DFT results

* α-cristobalite SiO2(101) with 4.9 single silanols per nm², reaction O-SiMe3* + WF6 → O-WF5* + SiMe3F (inhibitor's displacement; following O-H* + SiMe3(NMe2) → O-SiMe3* + HNMe2; the grafted Si is bonded to one O of the surface), 1.63 nm² cell: RPBE//r2SCAN+rVV10 (remark: not checked against measurements) E_ads before reaction (negative = bound) 0.29 eV, E_rxn (separated products vs. separated reactants) -0.40 eV, product-complex energy relative to the separated reactants (products adsorbed, not yet desorbed) 0.01 eV, desorption energy of the gaseous product -0.41 eV
* hydrogen-passivated silicon (001) 2×1 surface having SB steps without rebonded edge atoms, reaction Si2H6(g) + H* → Si2H5* + H2(g) (exchange with a surface group; the molecule's Si atom gives one of its own H atoms to the leaving group, and takes the surface's) at a surface Si atom at a step's edge, 4.73 nm² surface cell: rev-vdW-DF2//r2SCAN+rVV10 (remark: not checked against measurements) E_ads before reaction (negative = bound) -0.32 eV, E_rxn (separated products vs. separated reactants) -0.17 eV, product-complex energy relative to the separated reactants (products adsorbed, not yet desorbed) -0.21 eV, desorption energy of the gaseous product 0.04 eV
* Si0.5Ge0.5(100)-(2×1), with one Cl on each dimer atom, etch step Cl2(g) → Cl (held as an anion, near the surface but with no covalent bond to it) + Cl (on the site's own Ge and its neighbour Si), with the surface's Ge-Si (the named bond) parted (the first reaction of Cl2 near the Ge-Si dimer bond of (*Si)2(*SiCl)GeCl), one Si at the site coordinated before the step to Cl at 2.04 Å and Ge at 2.38, 2.39 and 2.46 Å, 1.22 nm² simulation cell: RPBE//r2SCAN+rVV10 (remark: not checked against measurements; one random arrangement of the alloy) E_ads before reaction (negative = bound) 0.12 eV, E(product) − E(separated reactants) 0.72 eV